Computed values

| crystal | symmetry | system | method | remark | result |
|---|---|---|---|---|---|
| HfZr<sub>5</sub>N<sub>6</sub> | P-6m2, #187 | neutral Hf-site vacancy, 48-atom cell, chemical potentials of the pure elements | PBEsol | doubtful | defect formation energy 4.52 eV |
| AgF2H | R-3m | (11-20) surface, 7.4 Å film | SevenNet-0+D3(BJ) (machine-learned potential) | - | surface energy 0.29 J/m2 |
| Bi<sub>2</sub>AsS | R-3m, #166 | (11-20) slab, slab thickness = 8.0 Å | TM | doubtful: it includes the strain energy of another functional's geometry | surface energy 0.43 J/m2 |
| Ba<sub>2</sub>PtPd | - | (100) film, thickness t ≈ 11 Å (ordered-cell indices), Ni substitution at the outermost Pd sites | PBEsol | - | work function 2.42 eV |
| Ca2Pt4ZnSi3 | P-4m2 | neutral Pt vacancy (site 2 of 3), 40-atom cell | HSE06 | - | density of states within about 0.4 eV of the Fermi level 0.394 states/eV per atom |
| stannite Cu<sub>2</sub>CdGeSe<sub>4</sub> | I-42m, #121 | Sn at the Ge position, 1 in every 8 substituted | r²SCAN | - | substitution energy -0.21 eV |
| Hf3ZrPd2 | P4mm | - | PET-OMAD-S (machine-learned potential) | - | lowest optical phonon at the zone centre (negative if imaginary) 61.20 cm⁻¹ |
| Sr<sub>4</sub>Au<sub>5</sub>Ge<sub>3</sub> | Cm, #8 | In at the Au position (site 4 of 5), 1 in every 15 substituted | PBEsol | - | density of states within about 0.4 eV of the Fermi level 0.357 states/eV per atom |
| CdZn4Se4Te | I-4m2 | - | PBEsol | - | lowest optical phonon at the zone centre (negative if imaginary) 40.44 cm⁻¹ |
| Sr<sub>2</sub>In<sub>3</sub>Bi<sub>2</sub> | C2/m, #12 | - | HSE06 | - | density of states within about 0.2 eV of the Fermi level 0.384 states/eV per atom |
| Al<sub>4</sub>Zr<sub>2</sub>C<sub>5</sub> | C2/m, #12 | Mo at the Zr position, 1 in every 6 substituted | PBEsol | doubtful: it relaxed to a cell whose proportions differ from the given one's by over 8% | density of states within about 0.4 eV of the Fermi level 0.203 states/eV per atom |
| Chevrel-phase Mo<sub>3</sub>S<sub>4</sub> | - | Nb at the Mo position, 1 in every 12 substituted | r2SCAN-L | doubtful: it includes the strain energy of another functional's geometry | substitution energy -0.74 eV |
| Ba2AlTe4 | P21/m | neutral Ba vacancy (9-fold site), 28-atom cell | r²SCAN | doubtful | density of states within about 0.4 eV of the Fermi level 0.036 states/eV per atom |
| YSc<sub>3</sub>Al<sub>2</sub>N<sub>6</sub> | P2/m, #10 | neutral Al-site vacancy, 24-atom cell, chemical potentials of the pure elements | BLYP | doubtful: it includes the strain energy of another functional's geometry | defect formation energy 6.33 eV |
| ZrTiSn | I4/mmm, #139 | (0 0 1) slab, slab thickness = 7.8 Å | r²SCAN | - | net moment 0.66 μB/atom |
| CdZn<sub>5</sub>Te<sub>6</sub> | P-4m2, #115 | Li at the Zn position (site 3 of 3), 1 in every 10 substituted | PBEsol | - | computed widest gap near the Fermi level 1.195 eV; computed gap between filled and empty levels 0.000 eV |
| ScTlGeBr6 | P312 | - | PBEsol | - | elastic Debye temperature 121.4 K |
| Mn<sub>2</sub>Te<sub>3</sub> | P6<sub>3</sub>/mcm, #193 | (10-11) slab, slab thickness = 6.1 Å | LDA | - | density of states within about 0.2 eV of the Fermi level 0.391 states/eV per atom; spin polarisation near the Fermi level 49.38 %; largest spin moment on one atom 3.446 μB |
| Ga<sub>3</sub>As<sub>2</sub>Sb | P-4m2, #115 | neutral Sb-site vacancy, 24-atom cell, chemical potentials of the pure elements | PBEsol | - | defect formation energy 2.45 eV |
| Ca2Al2O5 | Ima2 | - | N12 | doubtful | hole mass (harmonic mean over directions) 1.347 m_e |
| SrCaSi<sub>4</sub> | I-4m2, #119 | (1 0 0) slab, slab thickness = 10.8 Å | optB86b-vdW | - | work function 3.48 eV |
| InAlS2 | C2 | - | r²SCAN | - | hole mass (harmonic mean over directions) 1.399 m_e |
| HfTi3Ni3Si5 | Pm | neutral Si-on-Ti antisite (next to 3 Ni, 7 Si and 2 Ti), 24-atom cell | r2SCAN+SOC | doubtful: a label or description may not fit the structure that was computed | density of states within about 0.4 eV of the Fermi level 0.540 states/eV per atom |
| Y<sub>2</sub>IrSi<sub>2</sub> | P4/mbm, #127 | - | HSE06 | - | computed band gap 0.00 eV |